DFT results

According to PBEsol, MgWSe₄ in P2/c has a density of states N(E) averaged over approximately EF ± 0.4 eV of 0.302 states/eV per atom, a VRH shear modulus G of 18.24 GPa, an E_Hill of 49.42 GPa, a polycrystalline Poisson's ratio ν (Hill average) of 0.355, a longitudinal wave velocity of the polycrystalline aggregate of 3.591 km/s and a polycrystalline shear wave velocity of 1.703 km/s.
According to LDA, TiNi2Al3 in P4/mmm has a density of states N(E) averaged over approximately EF ± 0.4 eV of 0.573 states/eV per atom.
At the SCAN level, Cr₃WSb₈ in P422 shows a density of states N(E) averaged over approximately EF ± 0.4 eV of 0.527 states/eV per atom, a spin polarization near the Fermi level of 21.95 % and a maximum spin magnetic moment on a single atom of 3.794 Bohr magnetons.
According to r2SCAN+rVV10, Mg₃CdPd₆Si₂ in R3m has a density of states N(E) averaged over approximately EF ± 0.4 eV of 0.254 states/eV per atom.
At the r²SCAN level, TaPtPd₄ in P2/m shows a density of states N(E) averaged over approximately EF ± 0.4 eV of 0.552 states/eV per atom and a highest Γ-point phonon frequency of the simulation cell of 215.6 cm-1.
According to LDA+SOC, Sn₃Sb₂Se₆ in P3̄1m has a density of states N(E) averaged over approximately EF ± 0.4 eV of 0.178 states/eV per atom.
At the PBEsol level, CoAl₂ in Fm3̄m shows a density of states N(E) averaged over approximately EF ± 0.4 eV of 0.595 states/eV per atom.
According to r²SCAN, NbV₃Ni₈ in Immm (-0.5% isotropic strain within the (001) plane) has a density of states N(E) averaged over approximately EF ± 0.4 eV of 0.640 states/eV per atom, an E_strain of 0.854 meV per atom and an average in-plane stress (tensile positive) of -2.402 GPa.